Formula; Space group; System; Functional; Remark; Highest Γ-point phonon frequency [cm^-1]
ZnInY₄; P4/mmm; with the lattice vectors of Y₄AuZn; SevenNet-0 (machine-learned potential); without LO-TO splitting; 131
CaCdO2; R-3m; -; SevenNet-l3i5 (machine-learned potential); without LO-TO splitting; 425
RaLi₄Sb₂; R-3m; (0001) in-plane biaxial strain of +1%, no out-of-plane cell relaxation; PBEsol; without LO-TO splitting; 351
BiMgSbF₁₂; P1; (001) in-plane biaxial strain of +1.5%; HSE06+D3(BJ); without LO-TO splitting; 707